First-principles data

r2SCAN gives the Σ3 (111)[1-10] symmetric tilt grain boundary in CsCl-type RhAl (pulled along its normal at 0 K with the lateral lattice held, 28-site bicrystal 4.2 Å across at its narrowest with boundaries 12 Å apart, 450 eV cutoff) a mean lateral stress σ_lat at the normal-stress peak, tension positive of 12.2 GPa and an in-plane shear stress on the boundary at peak normal stress of 0.0 GPa.
r2SCAN gives Ti replacing Cu at the Σ5 [001](210) symmetrical tilt boundary of fcc Cu (boundary decorated with one Ti atom per 0.14 nm², elongated along its normal at 0 K with the cross-section held fixed, bicrystal cell of 30 sites, smallest width 3.6 Å, interboundary distance 12 Å) a mean lateral stress σ_lat at the normal-stress peak, tension positive of 11.9 GPa and an in-plane shear stress on the boundary at peak normal stress of 0.0 GPa.